formula & space group & system & functional & remark & result \\
\hline
α-cristobalite SiO2(101) with 4.9 single silanols per nm² & - & band of the bend of OH bonded to Mo and Si (one mode per cell) at the reacting site after the step O-MoOCl3* + H → O-MoOCl2* + HCl (earlier: MoOCl4 binds at O-H and loses Cl as HCl), 1.6 nm² cell & rev-vdW-DF2 & such values missed their lab check in r2SCAN+rVV10; the product may have lower forms & harmonic wavenumber 1082 cm-1 \\
otherwise H-terminated Si(110) & - & band of the bend of SiH bonded to three Si (4 modes per cell) beside the reacting site before the step SiH2Cl2(g) → SiH2Cl* + Cl* (at two bonded surface atoms (bare Ge and bare Ge)), 1.3 nm² supercell & r²SCAN+rVV10 & - & harmonic wavenumber (intensity-weighted mean) 626 cm-1; harmonic wavenumber with D in place of H 468 cm-1 \\
hydroxylated α-Al2O3(0001), with 15.3 bridging OH per nm² & - & band of the Si-O stretch of O bonded to two Al and Si (mixed with the bend of OH bonded to two Al; skeletal bend at Si bonded to three C and O; one mode per cell) at the reacting site before the step O-SiMe3* + TiCl4 → O-TiCl3* + SiMe3Cl (earlier: SiMe3(NMe2) binds at O-H and loses NMe2 as HNMe2), 1.4 nm² cell & PBEsol & such values missed their lab check in r2SCAN+rVV10 & harmonic wavenumber 902 cm-1 \\
clean Ru(0001) surface & - & band of the C-H stretch of CH3 bonded to C (the lower in wavenumber of 2 such; 2 modes per cell) at the reacting site after the step SiH3(NiPr2) → SiH3* + NiPr2*, 1.0 nm² supercell & PBEsol & such values missed their lab check in r2SCAN+rVV10; the product may have lower forms & harmonic wavenumber (intensity-weighted mean) 2742 cm-1 \\
HfO2 & Pca21 & C on O's site next to Ti on Hf's site, charge +2, at a 3-fold site of O, C1 symmetry, local vibrational mode: the only one & HSE06 at r²SCAN's lattice & its lab check passed, but had no case like this & harmonic wavenumber 997 cm-1 \\